Calculated properties

Ge(001)–GeO2 interface, Ge atom (bonded to 3 Ge at 2.47 to 2.49 Å; 0.0 Å from the defect's centre; 1.3 Å into the Ge from the interface) at a Ge dangling bond (backed by three Ge) (charge -1; 1.3 Å into the Ge from the interface) in a stack / HSE (remark: one small model of the interface) / intrinsic-atomic-orbital (IAO) charge of Ge (ground state): -0.21 e